Crystal, Space group, Case, Theory, Result
Al4As4CdS, "P1, no. 1", -, "HSE06, on the structure from r²SCAN", ion-clamped dielectric constant from the HSE06 hybrid functional 7.75
Sc-Zr-In compound ScZr2In, "P4/mmm, no. 123", -, r²SCAN+rVV10, largest site-resolved magnetic moment 0.38 Bohr magnetons; magnetisation μ_0M 0.00 T; absolute DOS spin polarization at E_F 0.00 %; energetic preference for ferromagnetism over the lowest-lying alternative ordering -9 meV per magnetic atom
Er-Fe-Al compound ErFe8Al4, "I4/mmm, no. 139", -, DFT-r2SCAN, volume per atom 13.9 A^3/atom
terbium cobalt silicide TbCoSi3, "I4mm, no. 107", "(100) facet, spin polarization neglected", DFT-r2SCAN, vacuum work function 4.17 eV
Ba2Bi, I4/mmm, (112) surface, r²SCAN+rVV10, vacuum work function 2.49 eV
CaCoIO6(0001) surface, "P312, no. 149", spin polarization neglected, DFT-r2SCAN, surface formation energy 1.09 J m-2
magnesium vanadium selenide MgV4Se8, "F-43m, no. 216", -, DFT-r2SCAN, density ρ 5.11 g/cm^3; formation energy with respect to competing phases 16 meV atom⁻¹; cohesive energy of the solid 4.12 eV/atom
ordered In1.5Ga0.5O3, "Ia-3, no. 206", "temperature: 300, grain: 20, mass of: Ga, mass: 50.9", "Boltzmann equation in PET-MAD, on a structure that the potential relaxed and DFT didn't, with Ga's mass set to 50.9", "coherence fraction κ_C/κ_L at 300 K (MLIP, BTE, one element's mass changed) 12.14 %; four-phonon scattering fraction for heat-carrying phonons at 300 K (BTE, MLIP, one element's mass changed) 2.2 %; phonon MFP at 50% κ_L accumulation at 300 K from the MLIP-based BTE with the atomic mass of one element modified 73.1 nm; a-axis lattice thermal conductivity at 300 K (BTE, machine-learned potential, atomic mass of one element modified) 7.70 W/m-K; lattice thermal conductivity along the b axis at 300 K from the Boltzmann transport equation using a machine-learning potential with the atomic mass of one element changed 7.70 W/m-K; lattice thermal conductivity along the c axis at 300 K (BTE, machine-learning potential) with the atomic mass of one element changed 7.70 W/m-K"
hexagonal Laves phase Be2Mo, -, -, "r²SCAN+rVV10, from the Fermi surface", mean plasma frequency 3.76 eV
magnesium ruthenium oxide MgRuO4, "P2/c, no. 13", -, r²SCAN+DMFT at 600 K, "resistivity change with the assumed scattering rate scaled by 0.1 20 %; κ_el (DMFT, PM phase, T = 600 K) 3.1 W/m-K; thermoelectric power factor S²σ of the paramagnetic phase at 600 K from DMFT 0.2 μW/(cm K²)"
tantalum selenide TaSe, "R-3m, no. 166", -, "the Boltzmann equation for a metal (r²SCAN, scaled by Ziman's formula, with PBEsol's spin-orbit correction)", phonon-limited electrical resistivity at 77 K from the Ziman formula 38.77 μΩ cm
holmium scandium oxide Ho3ScO6, "R-3, no. 148", -, "HSE06, on the structure from r²SCAN", ion-clamped dielectric constant from the HSE06 hybrid functional 3.65
Ni8P3, R-3c, -, r²SCAN+rVV10, ΔH_f -0.47 eV/atom
As3BiSi2Zn2, "C2, no. 5", -, DFT-HSE06, ΔH_f -0.12 eV/atom
scandium magnesium germanide ScMg2Ge2, "P-3m1, no. 164", -, DFT-r2SCAN, transport spin polarization (negative if minority spins dominate) 0.00 %; minimum directional plasma frequency 4.34 eV; largest principal value of the plasma frequency tensor 4.70 eV; ρ × λ 17.3 10⁻¹⁶ Ω m²; ρλ figure of merit along the optimum axis 16.2 10⁻¹⁶ Ω m²; ρλ figure of merit along the least favorable axis 18.0 10⁻¹⁶ Ω m²
Rb2LiAlF6, Fm-3m, -, DFT-r2SCAN, net magnetization 0.00 μB/atom